gas-phase reaction ZrMe4 + H2O → ZrMe3(OH) + CH4 by transition-state theory on ωB97M-V//PBE0-D3(BJ) (remark: not checked against measurements; the reactants first form a complex; the barrier from the reactants' complex may be much higher) => log10 k_eff (s⁻¹) per molecule at 100 Pa co-reactant pressure and 200 °C 4.1, log10 k_eff (s⁻¹) per molecule at 100 Pa co-reactant pressure and 300 °C 3.9, log10 k_eff (s⁻¹) per molecule at 100 Pa co-reactant pressure and 400 °C 3.8
the reaction CHCHCHCHCH* → CHCHCHCCH* + H* on Si-terminated hexagonal MoSi2(10-11) by rev-vdW-DF2 => C–H distance in the transition state, breaking bond 1.63 Å, absolute value of the transition-state imaginary frequency, frozen slab 932 cm^-1, q_Bader(ads) at the TS -2.94 e, zero-point vibrational energy correction to the forward reaction barrier -0.21 eV